Simulation summary

## Cs2CuAuO4 (Amm2)
HSE06 results
calculated Eg^dir: 2.972 eV

## Pb5ZnS6 (P-3m1)
PBEsol results
remark: without LO-TO splitting
top zone-centre optical mode: 243 cm-1

## Ba2SrSO6 (Fm-3m)
LDA results
cell volume per atom: 13.2 A^3/atom

## Ta3Cr2 (R-3m)
HSE06 results
ΔHf: 0.35 eV atom⁻¹